First-principles data

amorphous-phase In2O3, O atom (bonded to 4 In; 3.56 Å from the defect) at interstitial H (charge -1; as H on metal; nearest metals In at 1.9 Å, In at 1.9 Å, In at 2.7 Å, In at 2.7 Å and In at 3.4 Å) by LAK on r2SCAN geometries (remark: such values missed their lab check; a learned potential made the glass; usually not the lowest form at this charge; includes a lasting rearrangement of the glass) => ¹⁷O quadrupolar coupling constant C_Q 2.52 MHz
amorphous In-Ga oxide (In:Ga = 1:1), O atom (bonded to 2 In and 2 Ga at 1.87 to 2.48 Å), defect-free, quenched sample 1 by HSE06 on r2SCAN geometries (remark: such values missed their lab check; a learned potential made the glass) => ¹⁷O quadrupolar coupling constant C_Q -3.29 MHz
amorphous oxide of Ga and Zn in the atomic ratio 2:1, O atom (bonded to 2 Ga and 2 Zn; 3.81 Å from the defect) at an O vacancy holding one H (charge +1; as H on metal; the missing O was bonded to 2 Ga and 2 Zn; nearest metals Ga at 1.8 Å, Zn at 2.1 Å, Ga at 2.4 Å, Zn at 2.6 Å and Ga at 3.4 Å) by LAK on r2SCAN geometries (remark: such values missed their lab check; a learned potential made the glass) => ¹⁷O quadrupolar coupling constant C_Q 2.30 MHz
underdense amorphous InGaZnO4 of density 4.75 g/cm³, O atom (bonded to 1 Ga and 2 Zn; 3.92 Å from the defect) at interstitial H (charge -1; as H on metal; nearest metals Zn at 1.7 Å, In at 1.8 Å, Zn at 2.9 Å, In at 3.2 Å and Ga at 3.3 Å) by LAK on r2SCAN geometries (remark: such values missed their lab check; a learned potential made the glass; usually not the lowest form at this charge) => ¹⁷O quadrupolar coupling constant C_Q 4.69 MHz